HgZn₂F₆ in P3̄1m; DFT-r2SCAN; magnetization M 0.00 μ_B/atom
NaAlS₂ in R3̄m; DFT-r2SCAN; magnetization M 0.00 μ_B/atom
manganous iodide (MnI₂) in I4̄2d; r²SCAN+rVV10; magnetization M 0.00 μ_B/atom
Li₂SrTl₃ in P6/mmm; DFT-r2SCAN; magnetization M 0.00 μ_B/atom
(NO₂)PF₆ in C2/m; optB86b-vdW; magnetization M 0.00 μ_B/atom
Ba₂GeP in Pnma; r²SCAN+rVV10; magnetization M 0.00 μ_B/atom
Cs₃Nb₂Cl₁₅ in P1̄; r²SCAN+rVV10; magnetization M 0.00 μ_B/atom
CuSi₃P₄ in I4̄2m; DFT-r2SCAN; magnetization M 0.00 μ_B/atom
LaB₂N₃ in Fdd2; DFT-r2SCAN; magnetization M 0.00 μ_B/atom
Cs₂SrPbF₆ in I4/m; r²SCAN+rVV10; magnetization M 0.00 μ_B/atom
La₂AgSBr₅ in Cm; DFT-r2SCAN; magnetization M 0.00 μ_B/atom
Li₄TcO₅ in I4/m; DFT-r2SCAN; magnetization M 0.00 μ_B/atom
NbVO₅ in P2₁/m; r²SCAN+D4; magnetization M 0.00 μ_B/atom
ScSeCl in Pmmn; rev-vdW-DF2; magnetization M 0.00 μ_B/atom
Th₂PtSi₃ in Imm2; DFT-r2SCAN; magnetization M 0.00 μ_B/atom
Li₂Cd₂GePo₅ in C2; DFT-HSE06; magnetization M 0.00 μ_B/atom